[DD-PBE0 on HSE06 geometries] GaN, interstitial Ti, charge +1, spin 3/2, about C3v symmetry, nucleus: Ga with 4 N at 1.92 to 1.95 Å, 4.08 Å from the atom with the most spin, mean of 3 alike (remark: the ground state is unsure): e²qQ/h for ⁶⁹Ga = 2.66 MHz, Voronoi spin population of the atom = 0.009 electrons
[DD-PBE0 on HSE06 geometries] InGaZnO4 [P2/m], N-on-O substitution, Ga and Zn ordered in rows, charge 0, spin 1/2, on the O site with 2 Ga and 2 Zn at a mean 2.03 Å, about Cs symmetry, nucleus: Ga with 4 O at 1.87 to 2.20 Å and 1 N at 1.92 Å, 1.92 Å from the atom with the most spin, mean of 2 alike (remark: the sign means little, as η is near 1): e²qQ/h for ⁶⁹Ga = 19.7 MHz